Simulation summary

When non-crystalline Zn0.69Ge0.2Al0.11O1.25 is calculated with r²SCAN+rVV10 (remark: a learned potential made the glass), the mass density (ρ) is 5.020 g cm⁻³, the tensile modulus is 88.2 GPa, the cation coordination number (mean) is 4.25, the average bond length is 1.924 angstrom and the formation energy is -1.81 eV atom⁻¹.
We ran r²SCAN+rVV10 on non-crystalline silicon-hydrogen (54 at.% Si and 46 at.% H, density 2.156 g/cm³) (remark: a learned potential made the glass) and found that its tensile modulus is 84.5 GPa, its ⟨CN⟩ is 4.02, its average bond length is 2.302 angstrom, its formation energy is 0.224 eV atom⁻¹ and its pressure is 8.5 GPa.